First-principles data

Crystal  Symmetry  Functional  Density of states within about 0.2 eV of the Fermi level [states/eV per atom]  Mean Fermi velocity [10⁵ m/s]
hexagonal TaRuGe  P-6m2  revTPSS  0.478  6.062
orthorhombic AgSbTe<sub>2</sub>  Amm2  r²SCAN  0.363  6.209